First-principles data

Q: What does r2SCAN give for Rh₂Pb₂O₇ pyrochlore?
A: The splitting of the top two valence bands is 0.00 eV.

Task: estimate the r2SCAN result for KCuC2 in P42/mmc.
Answer: splitting of the top two valence bands 0.00 eV